Formula  Space group  Case  Method  Remark  Dilatation ΔV/V [%]
ScBiSbInO6  R3, #146  4 GPa  r2SCAN  -  -7.286
2H-gallium(III) phosphide  -  1.5 GPa  r2SCAN  -  -1.641
Mg5ZnO6  P4/mmm, #123  4.5 GPa  r2SCAN  -  -2.425
GaAlAsSb  P3m1  at 6 GPa  r2SCAN  -  -7.625
In2GaP2Sb  I-4m2, #119  0.5 GPa  r2SCAN  -  -0.785
HgP2  P63/mmc, #194  4 GPa  rVV10  -  -11.70
4H-ZnS  P63mc  at 7.5 GPa  HSE06  doubtful: the cell may not be fully relaxed  -8.359
Ga2O3  R-3  at 3 GPa  r2SCAN  -  -1.554
ordered InSe0.75S0.25  R3m, #160  1 GPa  r2SCAN+D3(BJ)  -  -3.350
InAl2BP4  R3m, #160  16 GPa  PBEsol  -  -13.51
ordered Ge0.75Si0.25  P-4m2, #115  6 GPa  PBEsol  -  -6.554
AuSnSb  P3m1, #156  1.5 GPa  r2SCAN  -  -2.213
gallium(III) nitride  P42/mnm, #136  8 GPa  r2SCAN  -  -3.967
MgZnO2  P-6m2  at 1.5 GPa  PBEsol  -  -1.010
ordered Mg0.5Hg0.5Te  P3m1, #156  3 GPa  r2SCAN  -  -6.451
ordered Si2.5Ge1.5C  R3m, #160  2 GPa  r2SCAN  -  -1.916
vanadia  P-1, #2  3 GPa  r2SCAN  -  -7.784
wurtzite aluminum arsenide  -  2 GPa  r2SCAN  -  -2.455
AlSiCN  P3m1, #156  8 GPa  r2SCAN  -  -3.385
AlBP2  P3m1, #156  10 GPa  r2SCAN  -  -7.601
aluminum monotelluride  R3m, #160  1.5 GPa  r2SCAN+D3(BJ)  -  -5.250
TiSi3C4  P3m1, #156  7.5 GPa  r2SCAN  -  -3.329
GaAl2P2As  P3m1  at 1 GPa  r2SCAN  -  -1.157
CdZn2In2O6  R3m, #160  10 GPa  HSE06  -  -5.952
BaSe3  P-421m  at 1 GPa  r2SCAN  -  -2.802
bcc sulphur hexafluoride  -  8 GPa  HSE06+D3  doubtful: two programs disagree under rVV10  -21.47
Ca3Se2Te  P-3m1  at 1 GPa  r2SCAN  -  -2.003
ordered Sc0.5In0.5N  R-3m, #166  15 GPa  r2SCAN  -  -6.335
TiSiC2  P63mc, #186  5 GPa  r2SCAN  -  -2.510
Ga2AlN3  I-4m2  at 10 GPa  r2SCAN  -  -4.412
Nb2CuCS2  P3m1  at 10 GPa  r2SCAN  -  -5.271
V2Pd  P4/nmm  at 4 GPa  r2SCAN  -  -1.981